DFT results

[r²SCAN] Pt₅B₂ (#12): magnetic moment = 0.0 μB/atom
[r2SCAN+rVV10] Mg4Te3Se (P-4m2): magnetic moment = 0.0 μB/atom
[r²SCAN] ZrPd₂P₂ (#164): magnetic moment = 0.0 μB/atom
[HSE06] CsZnTiOF₅ (#74): magnetic moment = 0.0 μB/atom
[HSE06+D3] Nd3AlS6 (Cmc21) (remark: 4f moments left out): magnetic moment = 0.0 μB/atom
[r²SCAN] Zr₃In₂Al (#123): magnetic moment = 0.0 μB/atom
[r²SCAN] Ra₃GaSbO₇ (#107): magnetic moment = 0.0 μB/atom
[r2SCANh] brownmillerite Sr2In2O5 (Ima2): magnetic moment = 0.0 μB/atom
[r2SCAN+rVV10] Li₃BO₃ (#14): magnetic moment = 0.0 μB/atom
[r2SCAN+rVV10] Li2BaTe2 (P-3m1): magnetic moment = 0.0 μB/atom
[r2SCAN+rVV10] RhTe2 (Pa-3): magnetic moment = 0.0 μB/atom
[rev-vdW-DF2] SrBiO₂Br (#63): magnetic moment = 0.0 μB/atom
[r²SCAN] Sr₂Rh₃Sb (#166): magnetic moment = 0.0 μB/atom
[HSE06+D3] Ga2Se5 (C2/c): magnetic moment = 0.0 μB/atom
[GGA-PBEsol] LiZr₃In₄ (#139): magnetic moment = 0.0 μB/atom
[r2SCAN+rVV10] Na₅WO₄N (#36): magnetic moment = 0.0 μB/atom
[r²SCAN] Sr₂Ge₃ (#63): magnetic moment = 0.0 μB/atom
[r2SCAN+rVV10] LiH₂PO₄ (#33): magnetic moment = 0.0 μB/atom
[r²SCAN] Mn₂CoSn₃ (#65): magnetic moment = 1.3 μB/atom
[r²SCAN] Fe₆Ga₂Al (#12): magnetic moment = 1.7 μB/atom
[r2SCAN+rVV10] CuGa₂Te₄ (#121): magnetic moment = 0.0 μB/atom
[r2SCAN+rVV10] LiHgCl₃ (#62): magnetic moment = 0.0 μB/atom
[r²SCAN] La2Rh4Zn3 (R-3m): magnetic moment = 0.0 μB/atom
[r2SCAN+rVV10] Ta8Ir (I4/mmm): magnetic moment = 0.0 μB/atom